r²SCAN+rVV10//rev-vdW-DF2 gives the decomposition of adsorbed MoF5 to adsorbed MoF4 and adsorbed F on silicon-terminated Mo3Si(110) with 17.7 preadsorbed silicon atoms per square nanometer (slab area 1.35 × 10⁻¹⁴ cm² per cell) (remark: this method puts whole depositions too far uphill; the surface itself rearranges; the search may have missed a lower arrangement of the layer) an energy of reaction with all species adsorbed separately of -0.39 eV.